Q: What does PBE+SOC give for a (001)-oriented B1 indium mononitride surface (film thickness 7.1 Å)?
A: The electron work function is 4.20 eV.

Q: What does rev-vdW-DF2 give for a sheet of rhombohedral germanium(II) selenide (2L)?
A: The mean nearest-neighbour distance is 2.565 Å, the z_max − z_min of the atomic positions is 5.916 Å and the mean interlayer spacing ⟨d⟩ is 4.475 Å.

Task: estimate the DFT (LDA) result for MgCu4Sn (space group F-43m).
Answer: DOS near EF (about ±0.4 eV) 0.193 states/eV per atom

Q: What does rigid-ion Morse (force field) give for Mg2GeSiO6 (space group R3)?
A: The C44 is 63.84 GPa, the maximum phonon frequency at Γ (simulation cell) is 892.4 cm-1, the Poisson's ratio from the Hill-averaged bulk and shear moduli is 0.302, the longitudinal sound speed in the polycrystalline material is 8.564 km s⁻¹, the polycrystalline transverse sound velocity is 4.559 km s⁻¹ and the Debye characteristic temperature from elastic data is 714.0 K.

Task: estimate the r2SCAN+D4 result for In4Se3S (space group Pm).
Answer: hole effective mass mh* harmonically averaged over directions 0.269 m₀

Task: estimate the DFT-PBE result for a (11-20)-oriented BaSrF4 surface (space group R-3m) (film thickness 4.3 Å).
Answer: surface formation energy 0.38 J/m²

Task: estimate the PBE+D3(BJ) result for GaAlSb2 (space group R3m).
Answer: mean atomic volume 29.1 Å3/atom

Task: estimate the DFT-PBEsol result for FeNiSi (space group Cmcm) (remark: not the ground state).
Answer: mean atomic volume 10.7 Å3/atom

Q: What does DFT-PBE give for Ba7SrZn4S12 (space group Pm)?
A: The hole effective mass mh* harmonically averaged over directions is 0.669 m₀ and the formation energy referenced to the Pnma phases of Sr2ZnS3 and Ba2ZnS3 is 0.314 meV per atom.

Q: What does DFT-PBE give for the (100) surface of Ga4AlAs5 (space group I-4) (4.5 Å film)?
A: The surface formation energy is 0.84 J/m².

Q: What does PBEsol+D3(BJ) give for a (100) film of indium monobismuthide (InBi) (thickness ~10 Å, P replacing the outermost Bi atoms) (remark: doubtful)?
A: The DOS near EF (about ±0.2 eV) is 0.285 states/eV per atom.

Q: What does DFT-PBEsol give for Na3MnCAsO7 (space group P2_1/m)?
A: The mean atomic volume is 12.6 Å3/atom.